compound, system, theory, remark, "core-level Mo 3d5/2 binding energy (from the Fermi level, calibrated to one measured line) [eV]", core-level Mo 3d5/2 binding-energy shift (relative to the substrate's own line) [eV]
Mo(110) (clean surface), "surface Mo atom (bonded to 10 Mo, and to N of the adsorbate; 0.1 Å above the adsorbate-free surface's top heavy atom; one of 3 alike) beside intact adsorbed benzotriazole, coverage 0.89 per nm²", RPBE ΔSCF on r2SCAN+rVV10 geometries, "its lab check passed, but had no case like this", 227.83, -0.07